Calculated properties

Crystal, Method, Remark, Result
substitutional nitrogen impurity (N_O) in an amorphous oxide of In and Ga in the atomic ratio 1:1, DD-PBE0, "a learned potential made the glass; not checked against measurements, and a related check on crystals missed; a single hole may be bound too weakly", SD of the (+1/0) CTL over sites 0.57 eV; SD of the (0/-1) CTL over sites 0.36 eV; standard deviation σ of the site-resolved (+1/0) charge-state transition levels referenced to the valence-band maximum 0.60 eV; standard deviation σ of the site-resolved (0/-1) charge-state transition levels referenced to the valence-band maximum 0.34 eV
oxygen vacancy (V_O) in amorphous indium gallium zinc oxide with In:Ga:Zn = 5:1:6, HSE06, "a learned potential made the glass; not checked against measurements; the RPA puts such levels lower in energy; leaves out sites that trap nothing; some of its traps are shallow in r2SCAN, and may ionise in a larger cell", "SD of the (+2/0) CTL over sites 0.34 eV; σ of ε(+2/0) over sites, after any downhill hop at each charge 0.35 eV; standard deviation over sites of the +2/0 transition level, both charges at one site 0.31 eV"